First-principles data

According to r²SCAN with half a core hole, an O atom (of a hydroxyl; neighbours In at 2.24 Å (which has 6 O), In at 2.25 Å (6 O), In at 2.25 Å (5 O); H at 0.977 Å; 0.98 Å from the defect) at interstitial H (charge +1; as a hydroxyl; nearest metals In at 2.8 Å, In at 2.8 Å, Ga at 2.8 Å, In at 2.9 Å and Ga at 2.9 Å) in low-density a-InGaZnO4 model with ρ = 4.75 g·cm⁻³ (remark: such values missed their lab check; a learned potential made the glass) has an oxygen K-edge absorption threshold shift ΔE relative to the same atom in the absence of the defect of 2.54 eV and an O K-edge XAS spectral centroid relative to that of the same atom in the absence of the defect of 1.52 eV.